First-principles data

| compound | symmetry | system | functional | remark | result |
|---|---|---|---|---|---|
| GdTaO4 | P2/c | neutral O vacancy, site 4g at 0.27 0.44 0.99, O-rich | DFT (r2SCAN) | - | formation energy of the unrelaxed defect 6.42 eV; ΔM_net 0.0 Bohr magnetons |
| baddeleyite-type hafnium oxide | - | C–Mg defect pair (C_O–Mg_Hf) | DFT (r2SCAN) | - | ΔE relative to the closest pair (lowest found, q = -4, d = 4.6 Å) -0.83 eV; ΔE relative to the closest pair (lowest found, q = -4, d = 4.92 Å) -0.89 eV |
| Mn2(PO4)Cl | Pna21 | neutral O vacancy, site 4a at 0.23 0.04 0.35, O-rich | r²SCAN+U | - | ΔM_net 0.0 Bohr magnetons |
| AgAlTeS | Cc | (11-1) facet, Ag termination above S, from the bulk band edges | hybrid DFT (HSE06) | - | E_vac − E_VBM 5.80 eV |
| Ca3Al2As4 | C2/c | O at the As position, frac. coords [0.15, 0.09, 0.94], Wyckoff symbol 8f | r²SCAN with HSE06 band edges | further charges may be stable | zero-phonon line for hole capture in charge state -1 1.13 eV; relaxation energy for hole capture in charge state -1 0.58 eV; mean phonon energy of the q → q + 1 hole-capture transition with q = -1 34 meV; lower bound on the electron–phonon coupling strength (Huang–Rhys S) for hole capture at defect charge -1 17.2; classical energy barrier for hole capture by multiphonon emission at charge -1 0.13 eV; emission peak energy for radiative hole capture in charge state -1 0.55 eV |
| Mg2Si2AsP3 | C2 | Si on Mg's site, in the growth that favours it most | r²SCAN with HSE06 band edges | - | defect formation enthalpy with the Fermi energy at midgap 1.14 eV |
| orthorhombic BeSiN2 | Pna21 | Al on Be's site, in the growth that favours it most | r²SCAN with HSE06 band edges | further charges may be stable | defect formation enthalpy with the Fermi energy at midgap 0.37 eV |
| Ru2HfSi | Fm-3m | (110) facet, Ru2HfSi termination above Ru2HfSi | DFT (r2SCAN) | - | surface energy per unit area 2.39 J/m^2 |
| high-temperature monoclinic bismuth phosphate | - | N at the O position, crystallographic site 2e, x/a = 0.76, y/b = 0.25, z/c = 0.32 | hybrid DFT (HSE06) | - | charge-state transition level (+1/0) referenced to the VBM 0.80 eV; charge-state transition level (+1/0) under the CBM 4.48 eV; charge-state transition level (0/−1) referenced to the VBM 1.70 eV; charge-state transition level (0/−1) under the CBM 3.58 eV |
| BaSi6ON8 | Imm2 | K at the Ba position | hybrid DFT (HSE06) | further charges may be stable | charge-state transition level (0/−1) referenced to the VBM 0.70 eV; charge-state transition level (0/−1) under the CBM 4.93 eV |
| SiAsSe3 | R-3 | (01-18) facet, Se termination above Se, As (out of SiAs), Si (out of SiAs), Se, Se and Se | r²SCAN+rVV10 | - | surface energy per unit area 0.28 J/m^2 |
| BN | F-43m | O on N's site next to a vacancy of B | PBE0 | - | charge-state transition level (+1/0) referenced to the VBM 1.01 eV; charge-state transition level (0/−1) referenced to the VBM 2.59 eV; charge-state transition level (−1/−2) referenced to the VBM 3.27 eV |